DFT results

When I interstitial migration in TiAlN₂ (I4₁/amd) (at rest I takes a site of N and pushes that atom out, at the highest saddle for diffusion within the (001) plane, I next to 4 N and 3 Al and 4 Ti, host N displaced off the lattice sites) is calculated with r²SCAN, the shortest I-N distance is 2.23 Å, the shortest I-Al distance is 2.30 Å, the shortest I-Ti distance is 2.34 Å and the distance of I from the nearest ideal N site (a vacated one) is 0.66 Å.